Calculated properties

AlTaS4 (Cmmm) / r²SCAN / density of states within about 0.2 eV of the Fermi level: 0.138 states/eV per atom
ZrCr3N4 (Cmmm, no. 65), at 9 GPa / PBE (remark: doubtful) / density of states within about 0.2 eV of the Fermi level: 0.484 states/eV per atom
Pt4NiAl5 (P3m1, no. 156), on the lattice of Pt4NiSi5 / PBE / density of states within about 0.2 eV of the Fermi level: 0.417 states/eV per atom
NaCl-type HfC, +1% biaxial strain in the (001) plane, other dimensions held / r²SCAN / density of states within about 0.2 eV of the Fermi level: 0.130 states/eV per atom
Re2S3Te (P3m1, no. 156) / r²SCAN / density of states within about 0.2 eV of the Fermi level: 0.584 states/eV per atom / spin polarisation near the Fermi level: 4.61 % / largest spin moment on one atom: 0.681 μB
Nb2CN (P-3m1, no. 164) / PBE / density of states within about 0.2 eV of the Fermi level: 0.433 states/eV per atom
Hf2SeTe3 (P3m1, no. 156) / rVV10 / density of states within about 0.2 eV of the Fermi level: 0.224 states/eV per atom / shear modulus (Hill average): 15.32 GPa / Young's modulus (Hill average): 39.86 GPa / elastic constant C11: 88.78 GPa / elastic constant C12: 32.15 GPa / elastic constant C13: 12.63 GPa
HfTe2 (P-3m1, no. 164), +2% biaxial strain in the (0001) plane, other dimensions held / rev-vdW-DF2 / density of states within about 0.2 eV of the Fermi level: 0.178 states/eV per atom / mean Fermi velocity: 3.467 10⁵ m/s / energy relative to the unstrained cell: 7.423 meV/atom / mean in-plane stress, positive in tension: 1.863 GPa
TiReS2Se2 (P-6m2) / PBEsol / density of states within about 0.2 eV of the Fermi level: 0.567 states/eV per atom
InAgTe2 (P-421m), +4.5% biaxial strain in the (100) plane, other dimensions held / r²SCAN (remark: doubtful) / density of states within about 0.2 eV of the Fermi level: 0.210 states/eV per atom
NaLaRu2O6 (Amm2, no. 38), +3% biaxial strain in the (001) plane / r²SCAN / density of states within about 0.2 eV of the Fermi level: 0.354 states/eV per atom / spin polarisation near the Fermi level: 5.75 % / largest spin moment on one atom: 0.939 μB
MgTiSc2 (Pmm2, no. 25), at 8 GPa / PBEsol / density of states within about 0.2 eV of the Fermi level: 1.488 states/eV per atom
MgAgZn2 (Fm-3m) / PBEsol / density of states within about 0.2 eV of the Fermi level: 0.240 states/eV per atom / mean Fermi velocity: 12.68 10⁵ m/s
Ga4Se3Te3 (P2/m, no. 10), on the lattice of Al4Se3Te3 / PBE / density of states within about 0.2 eV of the Fermi level: 0.338 states/eV per atom
RhCuAl4 (Cmmm, no. 65), at 10 GPa / PBE / density of states within about 0.2 eV of the Fermi level: 0.390 states/eV per atom
GaAl3Sb4 (Pmm2), at 8 GPa / LAK (remark: doubtful: the k-mesh, or the interpolation on it, may be too coarse) / density of states within about 0.2 eV of the Fermi level: 0.420 states/eV per atom